monoclinic HfTiGe2Si2 [C2], (100) surface, 6.5 Å thick by PET-OMat-S (machine-learned potential) -> surface energy σ 1.51 J/m2
tetragonal BaZrO3 [I4/mcm], (100) surface, 6.0 Å thick by r²SCAN+D3(BJ)-ATM -> surface energy σ 1.26 J/m2
tetragonal NbP [I41md], (110) surface, 5.9 Å thick by DFT-PBEsol -> surface energy σ 2.48 J/m2
trigonal Zr3CN2 [P-3m1], (10-10) surface, 5.6 Å thick by PET-OMAD-S (machine-learned potential) -> surface energy σ 3.00 J/m2
tetragonal TiTaC2 [P4/mmm], (110) surface, 8.8 Å thick by DFT-PBEsol -> surface energy σ 1.78 J/m2
tetragonal NaFeAs [P4/nmm], (100) surface, 7.7 Å thick by DFT (r2SCAN) (remark: doubtful: it includes the strain energy of another functional's geometry) -> surface energy σ 1.19 J/m2
rhombohedral Pb2CGe [R3m], (11-20) surface, 6.2 Å thick by MACE-MPA-0 (machine-learned potential) (remark: doubtful: the cells may differ in a second way, such as a distortion that only some of them made, so their differences needn't come from the stated change) -> surface energy σ -0.31 J/m2
tetragonal CoNiAl2 [P4/mmm], (110) surface, 8.2 Å thick by SevenNet-l3i5 (machine-learned potential) -> surface energy σ 1.57 J/m2
orthorhombic Ag2PdO2 [Immm], (010) surface, 4.6 Å thick by DFT (r2SCAN) -> surface energy σ 0.94 J/m2
hexagonal Pt2Si3 [P63/mmc], (0001) surface, 12.0 Å thick by DFT-PBEsol -> surface energy σ 1.32 J/m2
cubic KRbAu2 [Fm-3m], (110) surface, 11.6 Å thick by PBE+D3 -> surface energy σ 0.42 J/m2
cubic HgTe [F-43m], (110) surface, 7.1 Å thick by Stillinger-Weber (force field) -> surface energy σ 0.42 J/m2
rhombohedral CaCdF4 [R-3m], (11-20) surface, 7.6 Å thick by DFT-PBEsol -> surface energy σ 0.59 J/m2
tetragonal LiAuO [I4/mmm], (100) surface, 13.8 Å thick by PBE+D3(BJ)+SOC (remark: doubtful: it includes the strain energy of another functional's geometry) -> surface energy σ 1.94 J/m2
orthorhombic Fe2PtNi [Pmmm], (110) surface, 6.3 Å thick by DFT-PBE (remark: doubtful: it includes the strain energy of another functional's geometry) -> surface energy σ 2.08 J/m2
monoclinic In3GaP4 [Cm], (010) surface, 8.2 Å thick by DFT (r2SCAN) -> surface energy σ 0.71 J/m2